First-principles data

Compound & Theory & Remark & Result \\
\hline
amorphous Sn71Ga15W14 oxide & r2SCAN+rVV10 & a learned potential made the glass & mass per unit volume 6.383 g cm⁻³; Young's modulus (Y) 109 GPa; cation coordination number (mean) 5.64; mean bond length 2.019 Å; per-atom formation energy -1.84 eV atom⁻¹ \\
amorphous Si88Mg12 oxynitride with 19% N & r2SCAN+rVV10 & a learned potential made the glass & mass per unit volume 2.522 g cm⁻³; Young's modulus (Y) 94.5 GPa; cation coordination number (mean) 4.01; mean bond length 1.699 Å; per-atom formation energy -2.53 eV atom⁻¹ \\
amorphous FeTaB alloy (atomic ratio Fe:Ta:B = 64:10:26) & DFT (r2SCAN) & a learned potential made the glass & mass per unit volume 8.790 g cm⁻³; mean coordination number (MCN) 11.9; mean bond length 2.479 Å; per-atom formation energy -0.0111 eV atom⁻¹ \\
amorphous TiZr alloy (atomic ratio Ti:Zr = 69:31) & DFT (r2SCAN) & a learned potential made the glass & mass per unit volume 5.303 g cm⁻³; mean coordination number (MCN) 12.0; mean bond length 2.989 Å; per-atom formation energy 0.135 eV atom⁻¹ \\
amorphous Ta70La15Sc15 oxide & r2SCAN+rVV10 & a learned potential made the glass & mass per unit volume 7.064 g cm⁻³; Young's modulus (Y) 88.6 GPa; cation coordination number (mean) 5.97; mean bond length 2.095 Å; per-atom formation energy -3.25 eV atom⁻¹ \\
amorphous Ge25Sb20S40Te15 & r2SCAN+rVV10 & a learned potential made the glass & mass per unit volume 4.351 g cm⁻³; Young's modulus (Y) 23.5 GPa; mean coordination number (MCN) 2.71; mean bond length 2.502 Å; per-atom formation energy -0.129 eV atom⁻¹ \\
a-Hf–Y–O (30.5 at.% Hf, 3.4 at.% Y and 66.1 at.% O) & r2SCAN+rVV10 & a learned potential made the glass & mass per unit volume 9.254 g cm⁻³; Young's modulus (Y) 157 GPa; cation coordination number (mean) 6.58; mean bond length 2.136 Å; per-atom formation energy -3.75 eV atom⁻¹ \\
a-Zr–Si–Hf–La–O (13.9 at.% Zr, 9.5 at.% Si, 7.8 at.% Hf, 2.7 at.% La and 66.2 at.% O) & r2SCAN+rVV10 & a learned potential made the glass & mass per unit volume 5.590 g cm⁻³; Young's modulus (Y) 102 GPa; cation coordination number (mean) 5.76; mean bond length 2.064 Å; per-atom formation energy -3.47 eV atom⁻¹ \\
a-Zr–Ti–Nb–Te–O (21.1 at.% Zr, 2.6 at.% Ti, 2 at.% Nb, 7.3 at.% Te and 67 at.% O) & r2SCAN+rVV10 & a learned potential made the glass & mass per unit volume 5.287 g cm⁻³; Young's modulus (Y) 105 GPa; cation coordination number (mean) 5.83; mean bond length 2.086 Å; per-atom formation energy -3.01 eV atom⁻¹ \\
amorphous CoNbNi alloy (atomic ratio Co:Nb:Ni = 66:19:15) & DFT (r2SCAN) & a learned potential made the glass & mass per unit volume 8.927 g cm⁻³; mean coordination number (MCN) 12.5; mean bond length 2.587 Å; per-atom formation energy 0.0559 eV atom⁻¹ \\
a-Hf–Ta–O (22.2 at.% Hf, 9.5 at.% Ta and 68.3 at.% O) & r2SCAN+rVV10 & a learned potential made the glass & mass per unit volume 8.831 g cm⁻³; Young's modulus (Y) 133 GPa; cation coordination number (mean) 6.21; mean bond length 2.067 Å; per-atom formation energy -3.48 eV atom⁻¹ \\
a-Si–La–O–N (36.2 at.% Si, 5.9 at.% La, 11 at.% O and 46.9 at.% N) & r2SCAN+rVV10 & a learned potential made the glass & mass per unit volume 3.611 g cm⁻³; Young's modulus (Y) 178 GPa; cation coordination number (mean) 4.40; mean bond length 1.923 Å; per-atom formation energy -1.52 eV atom⁻¹ \\